DFT results

Within rev-vdW-DF2, Ru(acac)3* → Ru(acac)2* + acac* on NH-modified Ru(101̄5) (NH coverage 5.9 nm⁻²) (1.69 nm² cell, acac: acetylacetonate) (remark: this method missed its lab check on clean surfaces' barriers; the layer rearranges into a higher form than its reference, and a lower one may exist; the search may have missed a lower arrangement of the layer; the clean surface was searched harder than the layer) is found to have an ETS(covered) − ETS(clean), both relative to the gas phase of 2.78 eV. the elementary step CH₃CH₂I(ad) → CH₃CHI(ad) + H(ad) on acac-modified Mo(110) (ligand density 2.3 nm⁻²) (1.75 nm² cell, acac: acetylacetonate) was studied in optB88-vdW//rev-vdW-DF2 (remark: the same calculation in rev-vdW-DF2 missed its lab check on clean surfaces' barriers; the layer has a lower arrangement that the search missed; the clean surface's value is doubtful; the clean surface's cell may differ in width), where its ETS(covered) − ETS(clean), both relative to the gas phase equals 0.98 eV. the reaction Ir(CH2CHCHCH2)(Cp)* → Ir(CH2CHCCH2)(Cp)* + H* on Ir(111) precovered with 5.6 NH per nm² (1.61 nm² cell) was studied in r²SCAN+rVV10//rev-vdW-DF2 (remark: the same calculation in rev-vdW-DF2 missed its lab check on clean surfaces' barriers; the layer has a lower arrangement that the search missed; counts from the reactant's rearranged layer; the top may be too high, as its layer is in a higher form than the reactant's; the search may have missed a lower arrangement of the layer; it binds differently on the clean surface), where its ETS(covered) − ETS(clean), both relative to the gas phase equals 0.93 eV. the reaction Rh(acac)(cod)* → Rh(CH3C(O)CHC(CH2)O)(cod)* + H* on Rh(211) precovered with 5.6 Al per nm² (1.78 nm² cell, acac: acetylacetonate, cod: 1,5-cyclooctadiene) was studied in rev-vdW-DF2 (remark: this method missed its lab check on clean surfaces' barriers; the clean surface was searched harder than the layer), where its ETS(covered) − ETS(clean), both relative to the gas phase equals 0.44 eV.